DFT results

* Ca2RhVO6 (space group P21/c): r²SCAN Vzz at the Ca nucleus -1.96 ×10²¹ V/m², quadrupole asymmetry parameter for calcium 0.44, modulus of the calcium nuclear quadrupole coupling e²Qq/h 1.93 MHz, highest ν_NQR(Ca) 0.406 MHz, Vzz at the Rh nucleus 1.70 ×10²¹ V/m², quadrupole asymmetry parameter for rhodium 0.54